DFT results

Within r²SCAN, Mo3Si4As4Se2S6 (#8) is found to have an E_form of -0.55 eV per atom. Hf2TaBe2Ge2 (#71) was studied in r²SCAN, where its E_form equals -0.53 eV per atom. Within r²SCAN+rVV10, CsBa2GaTe4 (#62) is found to have an incompressibility of 25 GPa. Within HSE, In5Ta5O4(CN2)F20 (#99) is found to have a magnetic moment per atom of 0.00 Bohr magnetons per atom. Measurements on VC (Fm-3m) find a formation enthalpy of -101 kJ/mol (298 K). VC (vanadium(IV) carbide) (#194) was studied in r²SCAN, where its E_form equals -0.53 eV per atom. Within r²SCAN's bands fitted to HSE06's (with spin-orbit coupling), ordered SnSe0.2S0.8 (#36) (temperature: 600, bands: hse06, carriers: holes, doping: 19) is found to have a HSE06+SOC band gap of the bands used of 1.57 eV. Within r²SCAN, the (101) surface of AgZn2AlO4 (I-42m) is found to have a surface energy of 0.95 J/m². BiAsO3 (#11) was studied in a calculation of effective masses (r²SCAN on HSE06's structure, without spin-orbit coupling), where its splitting between the top two valence bands at the VBM equals 0.22 eV.